WMo3S8 (space group Imm2), -2.25% biaxial strain in the (010) plane by r2SCAN+rVV10 → calculated E_gap 0.95 eV